low-density amorphous InGaZnO4 (5.24 g/cm³), O atom (bonded to 1 In, 1 Ga and 1 Zn at 1.84 to 2.05 Å), defect-free, quenched sample 3 by r2SCAN meta-GGA (remark: such values missed their lab check; a learned potential made the glass; the sign means little, as η is near 1) → ¹⁷O QCC (C_Q) -4.73 MHz, electric-field-gradient (EFG) asymmetry η 0.94